Simulation summary

* V2AlC (#194), Nb diffusing by the vacancy mechanism, replacing aluminum, with an aluminum-site vacancy as its partner: PBEsol on r²SCAN geometries (remark: the same calculation in r2SCAN missed its lab check; diffusion in real samples may be far faster) activation energy of diffusion with equilibrium vacancies, referenced to bulk Al 4.01 eV
* amorphous mixed oxide of indium, gallium and zinc in the atomic proportions 5:1:3, O atom (bonded to 2 In, 1 Ga and 1 Zn at 2.01 to 2.15 Å), quenched structure 6, no defects: r²SCAN with semicore states (remark: such values missed their lab check; a learned potential made the glass) ¹⁷O quadrupolar coupling constant C_Q 2.09 MHz
* the reaction Ir(C2H4)2(acac)* → Ir(CH3C(O)CC(CH3)O)(C2H4)2* + H* on Ir(211) precovered with 2.2 B per nm², 1.82 nm² cell, acac: acetylacetonate: harmonic transition-state theory on r²SCAN+rVV10//rev-vdW-DF2 (remark: the same calculation in rev-vdW-DF2 missed its lab check on clean surfaces' barriers; may be too fast, as any rise to the separated fragments isn't counted) log10 of the reactive sticking probability at 300 °C 0.0
* amorphous indium-zinc oxide (1:1 In:Zn), O atom (bonded to 1 In and 3 Zn at 1.96 to 2.13 Å), quenched structure 6, no defects: r²SCAN with semicore states (remark: such values missed their lab check; a learned potential made the glass; the sign means little, as η is near 1) ¹⁷O quadrupolar coupling constant C_Q -2.11 MHz
* β-Si3N4, substitutional Cd on the Si site (Cd_Si), charge -1, spin 1/2, about Cs symmetry, nucleus: Si with 4 N at 1.64 to 1.77 Å, 3.61 Å from the atom with the most spin, mean of 2 alike: PBEsol on HSE06 geometries local spin population from Voronoi analysis 0.002 electrons
* a single Re adatom on monolayer 1T-SnS2: HSE06//r²SCAN+rVV10 (remark: the same calculation in r2SCAN+rVV10 missed its lab check on barriers; the adatom is metastable, as it's lower once it enters or rearranges the surface; it may sink or react before it hops) ΔE_hop, easy direction 1.975 eV
* α-GeSe, substitutional cerium impurity at the germanium site: r²SCAN+rVV10 with HSE06 band edges (remark: a further charge may be stable; not checked against measurements) highest stable charge q 1 e, lowest value of q among the stable charge states 0.00 e
* GaN, Ta interstitial defect (Ta_i), spin state with total moment 1 μB for defect charge +2 and 0 μB for defect charge +1, metastable form of the defect at charge +2: HSE06 hybrid DFT (remark: the same atoms are lower as another defect) mass-weighted lattice relaxation ΔQ between the +2 and +1 charge states 6.35 amu^½ Å, maximum atomic displacement between charge states +2 and +1 0.42 Å
* Au (#225), platinum replacing gold at the 60-degree (1/2)⟨110⟩ dislocation, 1/2⟨110⟩(111) slip system, dislocation line along ⟨110⟩, one defect every 8.7 Å along the dislocation: DFT (PBEsol) (remark: the same calculation in r2SCAN missed its lab check in other metals) Eb to the dislocation, positive if attractive 0.03 eV
* clean Si(001)-2×1, strained by +1.5% in its plane, neutral Pb atom on Si's site, 2.44 nm² cell: rev-vdW-DF2//r²SCAN+rVV10 (remark: r2SCAN+rVV10 missed its lab check) ΔE_seg (L9 → L1, surface layer), <0 favourable -1.73 eV, E(layer 2) − E(layer 9) -0.54 eV, segregation energy from layer 9 to layer 3 (between dimer rows), negative if favorable -0.44 eV, E_seg(9→4), inter-row site, negative = favourable -0.32 eV, E_seg, 9th → 4th layer, under a dimer row (negative if favorable) 0.07 eV, E_seg(9→6), negative = favourable -0.03 eV
* 4H-SiC (P63mc), N on C's site next to Ti on Si's site, 4H polytype, charge 0, spin 1/2, on the hexagonal site of C and the quasi-cubic site of Si, about Cs symmetry, nucleus: C with 3 Si at 1.85 Å and 1 Ti at 2.13 Å, 2.13 Å from the atom with the most spin: PBEsol on HSE06 geometries ¹³C Fermi contact term a -11.9 MHz, ¹³C anisotropic hyperfine parameter b (A∥ = a + 2b) -0.81 MHz, local spin population from Voronoi analysis 0.015 electrons
* amorphous In-Zn oxide (In:Zn = 2:1), O atom (neighbours In at 2.02 Å (which has 5 O), In at 2.10 Å (6 O), In at 2.13 Å (6 O)), defect-free, quenched sample 7, 1 eV broadening, energy scale calibrated to ZnO's measured peak: LAK with a full core hole on r²SCAN geometries (remark: not checked against measurements; a learned potential made the glass) O K-edge XAS peak cross-section (1st of 2 peaks) 0.93 Mb, O K-edge XAS intensity at the top of peak 2 of 2 (as a cross section) 0.85 Mb
* α-quartz SiO2 (#154), F–Sn defect pair (F_O–Sn_Si), spin state with total moment 1 μB for defect charge 0 and 0 μB for defect charge -1, metastable form of the defect at charge 0: DD-r²SCAN (remark: it has rearranged away from the named sites; one vibration describes it poorly; such values missed their lab check) mean number of phonons emitted (Huang–Rhys factor) on relaxing in charge state 0 from the charge -1 geometry 61, 1D effective phonon energy ħΩ, charge 0, 0/-1 CCD 19 meV, mean number of phonons emitted (Huang–Rhys factor) on relaxing in charge state -1 from the charge 0 geometry 68, 1D effective phonon energy ħΩ, charge -1, 0/-1 CCD 21 meV, full width at half maximum of the emission band at 0 K for electron capture at charge 0 0.58 eV, luminescence band width at 0 K for capture of a hole by the defect with charge -1 0.55 eV
* a free-standing (110) film of 6 cation layers cut from tetragonal (P42/nmc) ZrO2, indexed on a 3.6 × 3.6 × 5.2 Å cell, with 1 NH3 taken up on each face per 26 Å² cell: r²SCAN on r²SCAN+rVV10 geometries (remark: not checked against measurements; the bare film is only metastable; it may have no barrier to the lower form; only metastable) [E(slab + n NH3) − E(bare slab) − n E(NH3)]/n -1.004 eV
* adlayer of NO on Al/Cu-terminated θ-CuAl2(101), slab cell with a surface area of 1.41 nm²: optB88-vdW//rev-vdW-DF2 (remark: not checked against measurements; at best metastable in rev-vdW-DF2) integral adsorption energy per adsorbate at 0.7 nm⁻² (negative if bound) -3.24 eV
* elementary step Ta(CH3)3Cl2* → Ta(CH3)3Cl* + Cl* on the Al-terminated (110) surface of Al3Ta at a preadsorbed Al coverage of 17.2 nm⁻², slab cell with a surface area of 1.4 nm²: harmonic transition-state theory on RPBE//rev-vdW-DF2 (remark: may be too fast, as any rise to the separated fragments isn't counted) log10 of the reactive sticking probability at 300 °C -13.4